First-principles data

Within HSE, a N substitutional on Se (N<sub>Se</sub>) (site 4 of 5) in a sheet of ordered PtS<sub>0.75</sub>Se<sub>1.25</sub> (with 20% nitrogen) is found to have a calculated widest DOS gap near the Fermi level E<sub>F</sub> of 0.905 eV and a calculated E<sub>gap</sub> (HOMO-LUMO) of 0.000 eV. The neutral O vacancy (V<sub>O</sub>) (next to 1 Mo) in strontium molybdenum aluminum oxide (Sr<sub>4</sub>MoAlO<sub>8</sub>) in Cmmm (28-site supercell) was studied in GGA-PBEsol, where its density of states N(E) averaged over approximately E<sub>F</sub> ± 0.4 eV equals 0.289 states/eV per atom, its spin polarization near the Fermi level equals 74.22 % and its M<sub>tot</sub> per cell equals 4 μB. A (11-20) slab of hafnium zirconium titanium nitride (Hf<sub>2</sub>ZrTiN<sub>4</sub>) in P3m1 (d<sub>slab</sub> = 7.7 Å) was studied in SOGGA (remark: doubtful: it includes the strain energy of another functional's geometry), where its surface energy equals 2.88 J/m^2. hcp Co was studied in LDA, where its net magnetization equals 1.53 Bohr magnetons per atom. When it is measured, the saturation moment per atom is 1.715 μB (hcp, 0 K). A (001) slab of Ag-Cu compound Ag<sub>4</sub>Cu<sub>3</sub> in C2/m (d<sub>slab</sub> = 22.6 Å) was studied in SCAN+rVV10 (remark: doubtful), where its vacuum work function equals 4.34 eV. A (100) slab of BeGeN<sub>2</sub> in Pna2<sub>1</sub> (d<sub>slab</sub> = 12.9 Å) was studied in HSE, where its avg. NN distance r<sub>NN</sub> equals 1.728 angstrom, its slab thickness between the outermost nuclei equals 11.07 angstrom and its minimum interatomic distance equals 1.562 angstrom. Within PBEsol+SOC, the (100) surface of USbSe in P4/nmm (4.1 Å film) is found to have a vacuum work function of 4.30 eV. Within PET-MAD-S 1.6 (machine-learned potential), GaAlAsSb in Cm (remark: without LO-TO splitting) is found to have a top zone-centre optical mode of 236 cm⁻¹. Within HSE, a neutral Ge-on-Sc antisite in ScNbGe in I4/mmm (30-atom cell, from the pure elements) (remark: doubtful: it includes the strain energy of another functional's geometry) is found to have a formation energy E<sub>f</sub> of 2.51 eV. A (10-10) slab of Ca-Au-Ag-In compound Ca<sub>3</sub>Au<sub>2</sub>AgIn<sub>3</sub> in P-62m (d<sub>slab</sub> = 20.5 Å) was studied in r2SCAN+SOC (remark: doubtful), where its density of states N(E) averaged over approximately E<sub>F</sub> ± 0.2 eV equals 0.424 states/eV per atom. Within r²SCAN, a (100) slab of Ti-Pd-Ni-Au compound TiPdNiAu in I-4m2 (d<sub>slab</sub> = 11.5 Å) is found to have a density of states N(E) averaged over approximately E<sub>F</sub> ± 0.2 eV of 0.643 states/eV per atom. the In-Pd-Bi compound InPd<sub>4</sub>Bi<sub>3</sub> in Imm2 was studied in HSE, where its density of states N(E) averaged over approximately E<sub>F</sub> ± 0.4 eV equals 0.368 states/eV per atom. A sheet of HfSnS4 in Pmc21 (3 layers) was studied in r2SCAN+D3(BJ), where its energy of cleavage equals 0.31 J/m^2. A Sr substitutional on La (Sr<sub>La</sub>) (next to 3 Rh) in La-Rh-Co compound La<sub>8</sub>Rh<sub>3</sub>Co in R-3m (sublattice concentration 1/16) was studied in GGA-PBEsol, where its ΔE<sub>sub</sub> equals 0.49 eV. Mo<sub>3</sub>Ge<sub>2</sub>Si<sub>4</sub> in I4/mmm was studied in SevenNet-0 (machine-learned potential), where its formation enthalpy equals -0.42 eV/atom. Within SevenNet-0 (machine-learned potential), a Ge substitutional on Si (Ge<sub>Si</sub>) (6-fold site) in zirconium nickel silicide (Zr<sub>2</sub>Ni<sub>12</sub>Si<sub>7</sub>) in P-3 (sublattice concentration 1/14) is found to have a ΔE<sub>sub</sub> of 0.59 eV. Neutral interstitial Zn (Zn<sub>i</sub>) in cesium cadmium zinc arsenide (CsCdZn<sub>3</sub>As<sub>3</sub>) in Pmm2 (32-site supercell) was studied in r²SCAN, where its greatest distance moved by any host atom equals 0.273 angstrom. Within GGA-PBEsol, a (001) slab of Pd-Au-Sn compound Pd<sub>2</sub>Au<sub>3</sub>Sn<sub>2</sub> in C2/m (d<sub>slab</sub> = 7.7 Å) is found to have a vacuum work function of 4.51 eV. A Nb substitutional on U (Nb<sub>U</sub>) (20-fold site) in U-Co compound UCo<sub>3</sub> in R-3m (with 11.1% niobium) was studied in r2SCAN+SOC, where its density of states N(E) averaged over approximately E<sub>F</sub> ± 0.4 eV equals 1.474 states/eV per atom. Within GGA-PBEsol, a K-for-Ti substitution in γ-CuTi-type AgTi (sublattice concentration 1/16) is found to have a density of states N(E) averaged over approximately E<sub>F</sub> ± 0.4 eV of 0.685 states/eV per atom. the Hf-Zr-Ir-W compound HfZrIr<sub>2</sub>W<sub>2</sub> in Imm2 was studied in HSE12s, where its density of states N(E) averaged over approximately E<sub>F</sub> ± 0.4 eV equals 0.621 states/eV per atom. Within sX-LDA, RbH<sub>4</sub>VO<sub>2</sub>F<sub>4</sub> in C2/c (remark: doubtful) is found to have a calculated widest DOS gap near the Fermi level E<sub>F</sub> of 5.047 eV. A Rh substitutional on Si (Rh<sub>Si</sub>) in C40 WSi<sub>2</sub> (sublattice concentration 1/18) was studied in HSE (remark: doubtful: it includes the strain energy of another functional's geometry), where its ΔE<sub>sub</sub> equals 0.21 eV. Within r2SCAN+D3(BJ)+SOC, the neutral Mo vacancy (V<sub>Mo</sub>) (14-fold site) in Ta-Mo compound Ta<sub>2</sub>Mo<sub>3</sub> in I4/mmm (25-site supercell) is found to have a density of states N(E) averaged over approximately E<sub>F</sub> ± 0.4 eV of 0.678 states/eV per atom.